Calculated properties

TiMn₂Br₆ (P3̄1m, no. 162) was studied in r2SCAN+U+rVV10, where its mass density equals 4.36 g/cc and its energy above the convex hull of competing phases equals -1 meV atom⁻¹.
Cr₃OsO₈H₂ (C2/m, no. 12) was studied in r2SCAN, where its mass density equals 6.35 g/cc, its energy above the convex hull of competing phases equals 9 meV atom⁻¹ and its cohesive energy per atom equals 5.10 eV/atom.
AuNaS (Cmcm, no. 63) was studied in r2SCAN+rVV10, where its mass density equals 6.25 g/cc, its energy above the convex hull of competing phases equals 31 meV atom⁻¹ and its cohesive energy per atom equals 3.39 eV/atom.
NaSbTe2 (R-3m) was studied in r2SCAN+rVV10, where its mass density equals 5.35 g/cc, its energy above the convex hull of competing phases equals -30 meV atom⁻¹ and its cohesive energy per atom equals 2.77 eV/atom. Experiment gives NaSbTe2 (cubic, Fm-3m) a density of 5.24 g/cm³ (calculated from lattice parameters; quenched, metastable).
Within r2SCAN, Sn₅AlZn₂ (P1̄, no. 2) is found to have a mass density of 5.52 g/cc, an energy above the convex hull of competing phases of 45 meV atom⁻¹, a cohesive energy per atom of 2.81 eV/atom and a N(EF) of 0.14 per eV per atom.
Within r2SCAN, BaNb2O6 (Amm2) is found to have a mass density of 5.38 g/cc, an energy above the convex hull of competing phases of 63 meV atom⁻¹ and a cohesive energy per atom of 6.59 eV/atom. In the lab, BaNb2O6 (phase not stated) shows a density of 5.44 g/cm³.
MoVInO₇ (R3̄, no. 148) was studied in r2SCAN, where its mass density equals 3.28 g/cc, its energy above the convex hull of competing phases equals 38 meV atom⁻¹ and its cohesive energy per atom equals 5.42 eV/atom.
Within r2SCAN, CoMgYH₆ (F4̄3m, no. 216) is found to have a mass density of 3.97 g/cc, an energy above the convex hull of competing phases of 69 meV atom⁻¹ and a cohesive energy per atom of 3.12 eV/atom.
Within r2SCAN+U, MoSi₂O₉As (Pc, no. 7) is found to have a mass density of 3.57 g/cc.
Within r2SCAN, Zn₃LaAs₃ (P6₃/mmc, no. 194) is found to have a mass density of 5.90 g/cc, an energy above the convex hull of competing phases of 11 meV atom⁻¹ and a cohesive energy per atom of 3.13 eV/atom.
Cs3BiBr6 (Fm-3m) was studied in r2SCAN+rVV10, where its mass density equals 3.89 g/cc, its energy above the convex hull of competing phases equals 109 meV atom⁻¹ and its cohesive energy per atom equals 2.90 eV/atom.
Within PBE, PdTiGe (P6̄2m, no. 189) is found to have a mass density of 7.92 g/cc, an energy above the convex hull of competing phases of 27 meV atom⁻¹, a cohesive energy per atom of 4.93 eV/atom and a N(EF) of 0.42 per eV per atom.
Within r2SCAN, BeTa₂B₆ (P6/mmm, no. 191) is found to have a mass density of 9.35 g/cc, an energy above the convex hull of competing phases of 157 meV atom⁻¹, a cohesive energy per atom of 6.72 eV/atom and a N(EF) of 0.18 per eV per atom.
Within r2SCAN, PbFCl-type YSF is found to have a mass density of 4.78 g/cc, an energy above the convex hull of competing phases of -17 meV atom⁻¹ and a cohesive energy per atom of 6.00 eV/atom. In experiments on YSF (P4/nmm), the density is 4.79 g/cm³ (tetragonal PbFCl type, X-ray density).
Within r2SCAN, PaGa2 (I41/amd) is found to have a mass density of 9.80 g/cc, an energy above the convex hull of competing phases of 29 meV atom⁻¹, a cohesive energy per atom of 4.41 eV/atom and a N(EF) of 0.77 per eV per atom.
SrNaP (P6̄2m, no. 189) was studied in PBE, where its mass density equals 3.06 g/cc, its energy above the convex hull of competing phases equals -70 meV atom⁻¹ and its cohesive energy per atom equals 2.88 eV/atom.
KTi4C2O3 (P63/mmc) was studied in r2SCAN, where its mass density equals 4.60 g/cc, its energy above the convex hull of competing phases equals 27 meV atom⁻¹, its cohesive energy per atom equals 6.37 eV/atom and its N(EF) equals 0.32 per eV per atom.
EuCaN₂ (C2/m, no. 12) was studied in r2SCAN, where its mass density equals 5.23 g/cc, its energy above the convex hull of competing phases equals 10 meV atom⁻¹, its cohesive energy per atom equals 4.43 eV/atom and its N(EF) equals 0.13 per eV per atom.
Within r2SCAN, LaPd4Sb12 (Im-3) is found to have a mass density of 7.68 g/cc, an energy above the convex hull of competing phases of 90 meV atom⁻¹, a cohesive energy per atom of 3.33 eV/atom and a N(EF) of 0.66 per eV per atom.
MnB₂O₄ (C2/c, no. 15) was studied in r2SCAN+U+rVV10, where its mass density equals 3.99 g/cc and its energy above the convex hull of competing phases equals 3 meV atom⁻¹.
YZnSi (I41md) was studied in r2SCAN, where its mass density equals 5.15 g/cc, its energy above the convex hull of competing phases equals 14 meV atom⁻¹, its cohesive energy per atom equals 4.13 eV/atom and its N(EF) equals 0.38 per eV per atom.
Within r2SCAN, SrKSbF₆ (P3, no. 143) is found to have a mass density of 4.41 g/cc, an energy above the convex hull of competing phases of 35 meV atom⁻¹ and a cohesive energy per atom of 4.37 eV/atom.
Within r2SCAN, ZnLi₂O₂ (P2₁/c, no. 14) is found to have a mass density of 3.97 g/cc and a cohesive energy per atom of 3.88 eV/atom.
SnLi₂Se₃ (P3̄1m, no. 162) was studied in r2SCAN+rVV10, where its mass density equals 4.95 g/cc, its energy above the convex hull of competing phases equals 26 meV atom⁻¹ and its cohesive energy per atom equals 3.39 eV/atom. In experiments on SnLi2Se3 (monoclinic), the density is 4.078 g/cm³ (single crystal, calculated from X-ray cell).